Within GGA-PBEsol, Cd2 Nb1 O7 Ta1 (#8) is found to have a heat of formation of -2.20 eV per atom.
Nb3 Ni4 Ta1 (#107) was studied in MACE-MPA-0 (machine-learned potential), where its heat of formation equals -0.16 eV per atom.
Ag1 La1 O1 (#129) was studied in MACE-MPA-0 (machine-learned potential), where its heat of formation equals -2.10 eV per atom.
Within PET-MAD-S 1.6 (machine-learned potential), Be1 Ca2 N2 (#139) is found to have a heat of formation of -1.18 eV per atom.